DFT results

* P42/mnm MnO2(101) on R-3m Bi2Te3(0001): r2SCAN+rVV10 work per unit area to separate the interface into two free surfaces 0.31 J m⁻², shortest interatomic distance across the interface 3.18 Å, interface dipole 1.06 eV
* orthorhombic NiGe(001) with an orthorhombic ZrGe2(010) overlayer: r2SCAN+rVV10 work per unit area to separate the interface into two free surfaces 2.50 J m⁻², shortest interatomic distance across the interface 2.42 Å, ΔΦ (ZrGe2 relative to NiGe) -0.19 eV
* orthorhombic YCuS2(100) with a trigonal La2O2S(01-11) overlayer: r2SCAN+rVV10 work per unit area to separate the interface into two free surfaces 0.83 J m⁻², shortest interatomic distance across the interface 2.16 Å, interface dipole -1.82 eV
* cubic SiGe(110) with a rhombohedral LaAlO3(10-14) overlayer: r2SCAN+rVV10 work per unit area to separate the interface into two free surfaces 2.06 J m⁻², shortest interatomic distance across the interface 1.74 Å, interface dipole -2.60 eV